First-principles data

Boltzmann transport with scattering in proportion to the density of states (r2SCAN's bands fitted to HSE06's, with spin-orbit coupling) run on Bi3InTe6 in R3m, temperature: 300, bands: hse06 finished: Seebeck coefficient α (no doping, 300 K, 1/τ ∝ DOS) = -115 μV K⁻¹